Calculated properties

1. a single Ga adatom on monolayer h-BN: HSE06//r2SCAN+rVV10 (remark: the same calculation in r2SCAN+rVV10 missed its lab check on barriers) lowest-barrier direction's hop activation energy 0.013 eV
2. YAl₃N₄ (space group Cm), O interstitial defect, ordered alloy: HSE06 (remark: a lower state may be missing; not converged with the cell's size; the host's gap may be too narrow; this method missed its lab check) (2+/0) defect level above the top of the valence band 0.65 eV, (2+/0) defect level below the bottom of the conduction band 3.08 eV
3. gas-phase protolysis Cu(dmap)2 + HI → Cu(dmap)I + Hdmap, Hdmap: 1-dimethylamino-2-propanol, dmap: 1-dimethylamino-2-propoxide: ωB97M-V//ωB97X-D3(BJ) (remark: this method missed its lab check on transition metals' reaction enthalpies) enthalpy of reaction at 298 K -28.5 kJ mol⁻¹, ΔGr at 1 bar and 100 °C -53.7 kJ mol⁻¹, ΔGr at 1 bar and 200 °C -60.3 kJ mol⁻¹, ΔGr at 1 bar and 300 °C -66.7 kJ mol⁻¹, ΔGr at 1 bar and 400 °C -72.9 kJ mol⁻¹
4. gaseous Co(NH2)(iPr-amd), name: amido(N,N'-diisopropylacetamidinato)cobalt: ωB97M-V//ωB97X-D3(BJ) Co 3d character of the excess-electron orbital in the relaxed anion 93 %, RMS radius of the excess-electron orbital in the relaxed anion 0.9 Å
5. zinc-blende SiGe, Tc incorporated on the Si sublattice, an ordered alloy, charge 0, spin 1/2, about D2d symmetry, nucleus: Tc with 4 Ge at 2.42 to 2.43 Å, part of the defect and with the most spin: r2SCAN on HSE06 geometries site spin magnetisation (Voronoi-cell integration) 1.000 electrons
6. NiSi (space group Pnma), dissolved Rh, rich limits set by the pure elements or spontaneous vacancies, ignoring other compounds: optB86b-vdW on r2SCAN geometries (remark: the same calculation in r2SCAN missed its lab check) equilibrium activation energy Q for diffusion via Ni vacancies in the Ni-rich limit, measured from its lowest-energy site 4.36 eV, Q (V_Ni mechanism, equilibrium, Si-rich, from the most stable site) 3.38 eV
7. InGaZnO₄ quenched into the amorphous state at 3 K ps⁻¹, Ga atom (bonded to 4 O; 2.78 Å from the defect) at an O vacancy with one H 2.9 Å away (charge -1; as H on metal; the missing O was bonded to 3 In; the metals nearest to the vacant site are In at 1.9 Å, In at 1.9 Å, In at 2.0 Å, Zn at 2.9 Å and Ga at 3.5 Å): LAK on r2SCAN geometries (remark: such values missed their lab check; a learned potential made the glass; metals trap two of the electrons, and in HSE06 such forms are almost never as stable as charge +1; includes a lasting rearrangement of the glass) C_Q (e²qQ/h) of ⁷¹Ga 16.1 MHz
8. α-Al₂O₃, defect pair of Ga incorporated on the Al sublattice and Ca incorporated on the Al sublattice, charge 0, spin 1/2, about C1 symmetry, nucleus: Al with 6 O at 1.81 to 2.03 Å, 2.0 Å from the atom with the most spin: r2SCAN on HSE06 geometries (remark: the isotropic part lacks core polarization) isotropic ²⁷Al HFCC -12.7 MHz, ²⁷Al dipolar hyperfine coupling b (A∥ = a_iso + 2b) -0.50 MHz
9. AlP (space group F-43m), Mg substituting for Al at the Al core of a 30° Shockley partial, Burgers vector 1/6⟨112⟩, line along ⟨110⟩, glide plane (111), core structure: glide set, with its core atoms paired along the line, one defect per 15.5 Å of line: r2SCAN dNN(Mg) at the dislocation core, q = +1 2.42 Å, Löwdin charge on Mg at the dislocation core in charge state +1 1.45 e, distance r from the core center, most stable site, charge state +1 0.5 Å, excess Voronoi cell volume in the defect-free core at its preferred segregation site (charge state +1) 4.0 %
10. SiO₂-covered 4H-SiC(1-100), interstitial C (charge +1; spin moment 1 μB; 1.1 Å into the amorphous SiO2 from the interface; nearest its centre are C at 0.0 Å, O at 1.1 Å and C at 1.3 Å) in a stack: PBEsol on HSE06 geometries (remark: atoms' shifts narrowly missed their lab check; one small model of the interface; includes a wider rearrangement of the stack; atoms move off their sites) defect-induced initial-state Si 2p binding-energy shift averaged over 2 atoms 3.5 Å from the defect center 0.59 eV, initial-state C 1s BE with the defect minus that without it, for one atom 3.6 Å from the defect center 0.48 eV
11. MgCl2(10-14), ligand transfer Cl* + Htfac → tfac* + HCl (tfac = trifluoroacetylacetonate), which hands tfac to a top Mg atom (originally bonded to 5 Cl), 1.56 nm² cell: HSE06-D3(BJ)//r2SCAN+rVV10 (remark: r2SCAN+rVV10 missed its lab check on barriers; a higher saddle may lie on the way; a lower path may exist; the saddle may be that of another motion) reaction barrier with respect to the adsorbed reactant 1.32 eV, energy of the transition state relative to the isolated reactants 0.34 eV, reverse reaction barrier with the products still adsorbed 0.13 eV
12. monoclinic ZrO2 (space group P21/c), La on Zr's site next to Si on Zr's site, charge -1, C1 symmetry, local vibrational mode: the 2nd highest of 3, mainly a stretch of O-Si: r2SCAN (remark: its lab check passed, but had no case like this) harmonic frequency ω 887 cm⁻¹, harmonic vibrational frequency with silicon-30 substituted for the defect's silicon-28 atom 878 cm⁻¹, harmonic LVM frequency with one ¹⁶O located 1.65 Å from the defect Si replaced by ¹⁸O 868 cm⁻¹